AgNa2Cl3 (P-3m1); DFT-r2SCAN; heat of formation -1.6 eV/atom
In4GaB2Sb7 (Imm2); DFT (LDA) (remark: doubtful: it includes the strain energy of another functional's geometry); heat of formation 0.2 eV/atom
Sc3InO (Pm-3m); SevenNet-0 (machine-learned potential); heat of formation -1.6 eV/atom
Ge2Sn4Se5Te (P3m1); PET-OMat-S (machine-learned potential); heat of formation -0.3 eV/atom
BaCa2Zn2CdIn (R3m); DFT-HSE06; heat of formation -0.3 eV/atom
Bi2Si2O7 (Fd-3m); DFT-r2SCAN; heat of formation -2.0 eV/atom
Cs3H2F (I4/mmm); DFT-r2SCAN; heat of formation -1.1 eV/atom
Cu5S4Te (I-4); WC (remark: doubtful: it includes the strain energy of another functional's geometry); heat of formation -0.2 eV/atom